monoclinic Be4SO3 [Cm] by TASK -> mean electron effective mass 0.53 m_e
orthorhombic Rb2Pd3Se4 [Fmmm] by rMS-RPBEl (remark: doubtful) -> mean electron effective mass 0.87 m_e
orthorhombic Mn2SnO4 [Cmmm] by AM05 -> mean electron effective mass 0.36 m_e
tetragonal ScBiO2I2 [P4mm] by TASK -> mean electron effective mass 3.10 m_e
orthorhombic MgCd2HgS4 [Amm2] by r2SCAN meta-GGA -> mean electron effective mass 0.15 m_e
cubic K2NbSbO6 [Fm-3m] by vdW-DF3-opt1 -> mean electron effective mass 0.35 m_e
tetragonal Cu2GaBSe4 [I-4] by DFT (PBEsol) -> mean electron effective mass 0.10 m_e
monoclinic BeSiBiSb [Cc] by HSE06 hybrid DFT -> mean electron effective mass 0.30 m_e
orthorhombic K2CdFCl3 [Immm] by HSE06 hybrid DFT -> mean electron effective mass 0.46 m_e
KAuCl2 [R-3m] by DFT-LDA -> mean electron effective mass 0.68 m_e
monoclinic CaGaAlSe2S2 [P21] by DFT (PBEsol) -> mean electron effective mass 0.49 m_e
trigonal HgMg3Se3Te [P3m1] by DFT (PBEsol) -> mean electron effective mass 0.10 m_e
monoclinic Mg3ZrTi2N6 [C2/m] by r2SCAN meta-GGA (remark: doubtful) -> mean electron effective mass 0.44 m_e
monoclinic CaSnN2O8 [C2/m] by r2SCAN meta-GGA -> mean electron effective mass 0.65 m_e
tetragonal MgSn2S2Se [I4/mmm] by DFT (PBEsol) (remark: doubtful: two programs disagree under PBEsol) -> mean electron effective mass 0.24 m_e
orthorhombic BaMgSe2 [Pmmn] by DFT (PBEsol) -> mean electron effective mass 0.50 m_e